First-principles data

[r2SCAN meta-GGA] CoBe₂ (space group Cmcm): magnetization M = 0.0 μB per atom
[r2SCAN meta-GGA] Tb₃HO₄ (space group P6̄m2): V/N = 13 Å^3/atom
[r2SCAN meta-GGA] ThOs₂B₃ (space group Cmmm): formation energy from the elements = -0.1 eV atom⁻¹
[r2SCAN+U] SrMnTc₂O₆ (space group R3): ρ = 6.13 g/cm^3, energy above the lowest-energy combination of other phases = 50 meV/atom
[HSE06 with spin-orbit coupling] PtBr₄ (space group I4₁/a): Eg^dir − Eg (HSE06+SOC) = 0.00 eV
[r2SCAN meta-GGA] Th(SO₄)₂ (space group I4̄m2): calculated E_gap = 5.4 eV
[DFT (PBEsol)] La₅Ni₂Sn (space group I4/mcm): ρ = 7.21 g/cm^3, DOS at EF = 0.85 per eV per atom
[r2SCAN+rVV10] Rb₃Sb₂ (space group P4/mbm): magnetization M = 0.2 μB per atom